First-principles data

| crystal | symmetry | system | theory | remark | result |
|---|---|---|---|---|---|
| Ru | #194 | ordered In-for-Ru substitution (1 per 16 Ru sites), charge-neutral Ru15In cell with P-6m2 symmetry, under [0001] uniaxial tensile stress, remaining stresses zero | r2SCAN | run without spin, though a magnetic state lies lower at the highest stress | dilatation at 1% applied strain in tension 0.5 %; dilatation at 2.5% applied strain in tension 1.3 %; dilatation at 5% applied strain in tension 2.7 %; dilatation at 7.5% applied strain in tension 4.2 %; dilatation at 10% applied strain in tension 5.7 %; dilatation at 12.5% applied strain in tension 7.1 % |
| PtAl2 | #225 | CaF2-type, under uniaxial tensile stress along [221] | r2SCAN | past the first instability in r2SCAN | dilatation at 25% applied strain in tension 6.0 %; dilatation at 27.5% applied strain in tension 7.5 %; dilatation at 30% applied strain in tension 9.0 %; dilatation at 32.5% applied strain in tension 10.8 % |
| RuO2 | #136 | rutile-type, [001] shear of (110) planes, otherwise stress-free | r2SCAN | run without spin, though a magnetic state lies lower at the highest stress | volumetric strain at a shear strain of 1.4% 0.0 %; volumetric strain at a shear strain of 3.5% 0.0 %; volumetric strain at a shear strain of 7% 0.0 %; volumetric strain at a shear strain of 10.5% 0.0 %; volumetric strain at a shear strain of 14% 0.1 %; volumetric strain at a shear strain of 17.5% 0.1 % |
| NiGe | #62 | MnP structure with b < a < c, sheared on the (010) plane in the [001] direction, remaining stresses relaxed to zero | r2SCAN | - | volumetric strain at a shear strain of 1.4% 0.0 %; volumetric strain at a shear strain of 3.5% 0.1 %; volumetric strain at a shear strain of 7% 0.5 %; volumetric strain at a shear strain of 8.8% 0.7 %; volumetric strain at a shear strain of 9.2% 0.8 %; volumetric strain at a shear strain of 9.6% 1.0 % |
| Ga2O3 | #12 | β-Ga2O3 structure, b < c < a, β = 104°, uniaxial strain perpendicular to (010), in-plane lattice parameters fixed | r2SCAN | - | dilatation at 1.2% applied strain in tension 1.2 %; dilatation at 3% applied strain in tension 3.0 %; dilatation at 6% applied strain in tension 6.0 % |
| BAs | #216 | under hydrostatic tension | r2SCAN | - | relative volume change at 0.8% mean linear strain 2.4 %; relative volume change at 2% mean linear strain 6.1 %; relative volume change at 4% mean linear strain 12.5 %; relative volume change at 6% mean linear strain 19.1 %; relative volume change at 8% mean linear strain 26.0 %; relative volume change at 10% mean linear strain 33.1 % |
| Pt | #225 | fully relaxed (110)[1-10] shear deformation | r2SCAN | a lower, probably false magnetic state was set aside | volumetric strain at a shear strain of 1.4% 0.0 %; volumetric strain at a shear strain of 3.5% 0.0 % |
| NaCl | Fm-3m | in tension along [111], other stresses relaxed | r2SCAN | - | dilatation at 1% applied strain in tension 0.4 %; dilatation at 2.5% applied strain in tension 1.1 %; dilatation at 5% applied strain in tension 2.4 %; dilatation at 7.5% applied strain in tension 3.8 %; dilatation at 10% applied strain in tension 5.2 %; dilatation at 12.5% applied strain in tension 6.7 % |
| In2O3 | #206 | cubic bixbyite under relaxed (011)[1-11] shear | r2SCAN | - | volumetric strain at a shear strain of 21% -0.5 %; volumetric strain at a shear strain of 24.5% -0.3 %; volumetric strain at a shear strain of 28% 0.5 % |
| GaSb | #216 | fully relaxed (111)[11-2] shear deformation | r2SCAN | - | volumetric strain at a shear strain of 1.4% 0.0 %; volumetric strain at a shear strain of 3.5% 0.0 %; volumetric strain at a shear strain of 7% 0.0 %; volumetric strain at a shear strain of 10.5% -0.2 %; volumetric strain at a shear strain of 14% -0.2 %; volumetric strain at a shear strain of 17.5% -0.4 % |
| Ni2Si | Pnma | Co2Si-type structure, axes b < a < c, in tension along [100], other stresses relaxed | r2SCAN | - | dilatation at 6.6% applied strain in tension 2.4 %; dilatation at 6.9% applied strain in tension 2.5 %; dilatation at 7.2% applied strain in tension 2.6 %; dilatation at 7.5% applied strain in tension 2.7 %; dilatation at 10% applied strain in tension 3.3 % |
| C | P63/mmc | graphitic structure, in shear on (10-10) along [-12-10], other stresses relaxed | r2SCAN+rVV10 | past the first instability in r2SCAN+rVV10 | volumetric strain at a shear strain of 21% 0.5 %; volumetric strain at a shear strain of 24.5% 0.5 %; volumetric strain at a shear strain of 25.4% 0.7 %; volumetric strain at a shear strain of 26.2% 0.4 %; volumetric strain at a shear strain of 28% 0.5 %; volumetric strain at a shear strain of 31.5% 0.0 % |